amorphous InGaZnO4 cooled from the melt at 270 K/ps, O atom (bonded to 2 In and 1 Ga; 3.74 Å from the defect) at an O vacancy holding two H (charge +2; as one H on metal and a hydroxyl; the missing O was bonded to 1 In, 1 Ga and 2 Zn; nearest metals Ga at 1.8 Å, Zn at 2.1 Å, In at 2.3 Å, Zn at 2.5 Å and Zn at 3.3 Å) by HSE06 on r2SCAN geometries (remark: such values missed their lab check; a learned potential made the glass) => nuclear quadrupole coupling constant C_Q of ¹⁷O 5.21 MHz
a-In–Ga–Zn–O with cation ratio In:Ga:Zn = 2:3:1, O atom (bonded to 2 Ga and 2 Zn; 2.73 Å from the defect) at interstitial H (charge -1; as H on metal; nearest metals Zn at 1.6 Å, Ga at 2.6 Å, Ga at 2.7 Å, Ga at 3.1 Å and Ga at 3.1 Å) by HSE06 on r2SCAN geometries (remark: such values missed their lab check; a learned potential made the glass; usually not the lowest form at this charge) => nuclear quadrupole coupling constant C_Q of ¹⁷O -3.21 MHz